Task: estimate the r2SCAN result for monoclinic RuRb$_{4}$O$_{5}$ [C2, #5].
Answer: largest spin moment within a sphere 0.87 μB

Q: What does r2SCAN+rVV10 give for rhombohedral NpK$_{3}$Sb$_{3}$Se$_{8}$ [R$\bar{3}$m, #166]?
A: The largest spin moment within a sphere is 3.07 μB.

Task: estimate the r2SCAN result for monoclinic RuCs$_{4}$O$_{5}$ [C2, #5].
Answer: largest spin moment within a sphere 0.87 μB

Task: estimate the r2SCAN+rVV10 result for monoclinic NpNa$_{3}$Sb$_{2}$Te$_{6}$ [C2/m, #12].
Answer: largest spin moment within a sphere 3.84 μB

Q: What does r2SCAN give for monoclinic RuMnP [Pm, #6]?
A: The largest spin moment within a sphere is 3.08 μB.